Calculated properties

r2SCAN+rVV10 run on TaCsS3 (Pna21) finished: magnetic moment = 0.00 μB per atom
r2SCAN+U run on VFeSrO5 (C2/c) finished: magnetic moment = 0.00 μB per atom
r2SCAN+rVV10 run on aragonite-type PrBO3 (remark: 4f moments left out) finished: magnetic moment = 0.00 μB per atom
r2SCAN+rVV10 run on BiCuK2 (Cmcm) finished: magnetic moment = 0.00 μB per atom
PBE run on AlPt5Lu3 (P-62m) finished: magnetic moment = 0.00 μB per atom
r²SCAN run on Au3NaSi (R-3m) finished: magnetic moment = 0.00 μB per atom
PBE run on Ga2MgBr4 (Fd-3m) finished: magnetic moment = 0.00 μB per atom
r²SCAN run on Ga2PtY (P63/mmc) finished: magnetic moment = 0.00 μB per atom
r2SCAN+rVV10 run on Ti2Te3 (P-3m1) (remark: the magnetic order is undecided) finished: magnetic moment = 0.00 μB per atom
PBE run on Ta3Ni3IrB2 (Amm2) finished: magnetic moment = 0.00 μB per atom
LDA run on MnSbO4 (I41md) finished: magnetic moment = 0.00 μB per atom
r²SCAN run on Ca5Ge3H (I4/mcm) finished: magnetic moment = 0.10 μB per atom
r2SCAN+D4 run on SbSe7I (P-1) finished: magnetic moment = 0.00 μB per atom
r2SCAN+rVV10 run on Rb3P2Br9 (P-3m1) finished: magnetic moment = 0.00 μB per atom
r2SCAN+rVV10 run on Zn2P2S6 (P-1) finished: magnetic moment = 0.00 μB per atom
r²SCAN run on Ni2Mn2GeSb (I-42d) finished: magnetic moment = 1.24 μB per atom
r²SCAN run on Cr3Si-type PtNb3 finished: magnetic moment = 0.00 μB per atom
PBE run on Ti2B5 (C2/m) finished: magnetic moment = 0.00 μB per atom
PBE run on AlTi2ScGe (P4/nmm) finished: magnetic moment = 0.00 μB per atom
HSE06+D3 run on BiSeI (P3m1) finished: magnetic moment = 0.00 μB per atom
r²SCAN run on Sc4AsP2 (C2/c) finished: magnetic moment = 0.00 μB per atom
r2SCAN+rVV10 run on BeCuTl2Cl6 (P-1) finished: magnetic moment = 0.00 μB per atom
r2SCAN+rVV10 run on Mn2CsAsS (Cmmm) finished: magnetic moment = 0.00 μB per atom
r²SCAN run on ReInBa2O6 (Fm-3m) finished: magnetic moment = 0.20 μB per atom